Computed values

r2SCAN+rVV10 predicts that the etch step CH2F2(g) → CH2F (on 1 Cu) + F (on 1 Cu), with the surface's Cu-Cu and Cu-Cu formed (CH2F2 breaking its C-F bond) on pristine Cu2O(111) (supercell cross-section 1.24 nm²) (remark: the saddle covers only a later part of the step; the surface is metastable, as it has a lower form) has a ΔZPE‡ (relative to the adsorbed state) of -0.06 eV and a zero-point correction to the barrier measured from the separated reactants of -0.05 eV. r2SCAN+rVV10 gives the etch step (*Ge)2(*GeF)GeF + Br2(g) → (*Ge)2GeBrF + *GeBrF (Br2 breaking the Ge-Ge dimer bond) on Ge(100)-(2×1), with one F on each dimer atom (1.28 nm² cell) (remark: a state is metallic, and so sensitive to the k-mesh; its electronic state is in doubt) a ΔZPE‡ (relative to the adsorbed state) of -0.04 eV and a zero-point correction to the barrier measured from the separated reactants of -0.03 eV. r2SCAN+rVV10 gives the etch step H2O2(g) → H2O (near the surface, with no covalent bond to it) + O (on the site's neighbour Si and a further Si), with the surface's Si-Si and As-Si parted (the first reaction of H2O2 near the Si-Si back bond of (*Si)2(*SiH)SiH; doped with As; As in place of a subsurface Si, two bonds from the site) on Si(100)-(2×1), with one H on each dimer atom (1.18 nm² cell) (remark: a state is metallic, and so sensitive to the k-mesh) a ΔZPE‡ (relative to the adsorbed state) of -0.09 eV, a zero-point correction to the barrier measured from the separated reactants of -0.06 eV and a zero-point energy term in the adsorption energy of the pre-reaction complex of 0.04 eV. r2SCAN+rVV10 predicts that the etch step CH3Cl(g) → CH3 (near the surface, with no covalent bond to it) + Cl (on 3 Mo) (CH3Cl breaking its C-Cl bond) on monolayer MoS2, with one top S in 16 missing (1.40 nm² cell) has a ΔZPE‡ (relative to the adsorbed state) of -0.06 eV, a zero-point correction to the barrier measured from the separated reactants of -0.06 eV, a zero-point energy term in the adsorption energy of the pre-reaction complex of 0 eV and a ΔZPE_rxn (separated reactants → product) of -0.14 eV.